Simulation summary

Task: estimate the r2SCAN result for Sr2Ta2O7 (Cmc21) (+1% biaxial strain in the (001) plane).
Answer: longest distance from Sr to its first shell of neighbours 2.899 Å and strain normal to the (001) plane -0.655 %